## CaCuBi (space group P6₃/mmc), neutral point defect V_Bi, μ_Bi at the Bi-rich limit
r2SCAN+rVV10 results
E_f: 3.47 eV

## CdO (space group F4̄3m), neutral point defect V_O, μ_O at the O-rich limit
r2SCAN results
E_f: 2.39 eV

## A15 Ta₃Sb, neutral point defect V_Ta, μ_Ta at the Ta-rich limit
r2SCAN results
E_f: 2.52 eV

## Th₈Co₃IrSe₄ (space group R3̄m), neutral point defect V_Ir, μ_Ir at the Ir-rich limit
r2SCAN+rVV10 results
E_f: 3.03 eV

## La₃IrO₇ (space group Cmcm), neutral point defect V_La, Wyckoff position 4a at (0, 0, 0), La-rich limit
r2SCAN results
remark: Another defect let the crystal relax to a form that is 4 meV per atom lower, so the crystal is unstable at 0 K
E_f: 10.37 eV

## M-LiTa₃O₈, neutral point defect V_Ta, Wyckoff position 8f (0.24, 0.09, 0.75), in the Ta-rich limit
r2SCAN results
E_f: 14.47 eV

## La₄NS₃Cl₃ (space group P6₃mc), neutral point defect V_Cl, μ_Cl at the Cl-rich limit
r2SCAN results
E_f: 4.41 eV

## NbCoP (space group Pnma), neutral point defect V_Nb, μ_Nb at the Nb-rich limit
r2SCAN results
E_f: 1.95 eV

## SrRu₄Sb₁₂ (space group Im3̄), neutral point defect V_Sb, μ_Sb at the Sb-rich limit
r2SCAN results
E_f: 2.39 eV

## ScCoB₄ (space group Pbam), neutral point defect V_B, 4h position, fractional coordinates 0.11, 0.55, 0.5, under boron-rich conditions
r2SCAN results
E_f: 1.44 eV

## MgNi6Ga5 (space group Cmmm), neutral Mg vacancy, Mg-rich
r2SCAN results
remark: ends as Ni on Mg's site beside a vacancy of Ni
E_f: 0.88 eV

## CaZn₇O₈ (space group P3m1), neutral point defect V_O, Wyckoff 3d, x = 0.82, y = 0.18, z = 0.87, oxygen-rich growth conditions
r2SCAN results
E_f: 4.20 eV

## cubic antiperovskite Sr₃SnO, neutral point defect V_O, μ_O at the O-rich limit
r2SCAN+rVV10 results
E_f: 7.13 eV

## MoAl₅ (space group P6₃22), neutral point defect V_Al, at (0.66, 0, 0), Wyckoff 6g, in the Al-rich regime
r2SCAN results
E_f: 1.96 eV

## Ni₃B (space group Pnma), neutral point defect V_Ni, lattice site 8d, (x, y, z) = (0.18, 0.06, 0.66), μ_Ni at the Ni-rich limit
r2SCAN results
E_f: 1.51 eV

## Sr2Cu2O5 (space group Pbam), neutral O vacancy, site 4h at 0.01 0.73 0.5, O-rich
r2SCAN results
E_f: 0.45 eV